formula, space group, method, remark, electron-phonon resistivity at 300 K [μΩ-cm], experiment
δ-AuSn, P63/mmc, r²SCAN, -, 11.8, "resistivity = 10 μΩ cm (nickel arsenide structure, 298 K, approximate)"
TaHfCN, R3m, GGA-PBEsol, doubtful, 17.4, -
LaRu2SiAs, I4mm, r²SCAN, -, 24.9, -
Ti4GaSn, C2/m, r²SCAN, -, 32.2, -
BaPtP2, P2/m, GGA-PBEsol, doubtful, 43.0, -
Mo2RuNi, Cmmm, r²SCAN, -, 13.0, -
NbMo2, Cmme, r²SCAN, -, 7.6, -
Cu3Ag, I4/mmm, GGA-PBEsol, -, 2.1, -